{"compound": "tetragonal FeRh4La2As3", "space_group": "P-4m2", "method": "AM05", "remark": "doubtful: it includes the strain energy of another functional's geometry", "enthalpy of formation [eV/atom]": -0.84}
{"compound": "monoclinic Ru2Sr2CP2", "space_group": "C2/m", "method": "PET-OMat-S (machine-learned potential)", "enthalpy of formation [eV/atom]": -0.69}
{"compound": "tetragonal Li3Ni12Co", "space_group": "P4/mmm", "method": "PET-OMat-S (machine-learned potential)", "enthalpy of formation [eV/atom]": 0.01}
{"compound": "orthorhombic ZrTeF2", "space_group": "Pmmn", "method": "PBEsol", "enthalpy of formation [eV/atom]": -2.50}